We ran HSE06 on r²SCAN geometries on Ga substituting for Zn at the (111) coherent twin boundary in cubic ZnSe (F-43m) (rotational twin, charge state +1) (remark: not checked against measurements) and found that its dopant segregation energy at the site closest to the fault plane, taken from the side of the polar fault with the lower dopant energy, negative values meaning segregation is favored is 0.008 eV and its dopant segregation energy at the most favorable site near the fault, taken from the side of the polar fault with the lower dopant energy, negative values meaning segregation is favored is -0.003 eV.